Task: estimate the HSE06 + spin-orbit coupling result for holes in SrCdBi2 [I4/mmm].
Answer: thermoelectric power (TEP) at 900 K with doping of 1e+18 per cubic centimetre -80 μV/K, thermoelectric power (TEP) at 900 K with doping of 1e+19 per cubic centimetre -79 μV/K, thermoelectric power (TEP) at 900 K with doping of 1e+20 per cubic centimetre -72 μV/K and thermoelectric power (TEP) at 900 K with doping of 1e+21 per cubic centimetre 29 μV/K